DFT results

We ran harmonic transition-state theory on r2SCAN+rVV10//rev-vdW-DF2 on the reaction Ir(cod)(Cp)* → Ir(cyclo[CCHCHCHCH])(cod)* + H* on Ir(211) precovered with 7.7 NH per nm² (1.82 nm² cell, cod: 1,5-cyclooctadiene) (remark: the same calculation in rev-vdW-DF2 missed its lab check on clean surfaces' barriers; any barrier to entering the layer is left out; may be too fast, as any rise to the separated fragments isn't counted) and found that its log10 of the reaction probability per collision from the gas (300 °C, if the layer doesn't block it) is -0.6.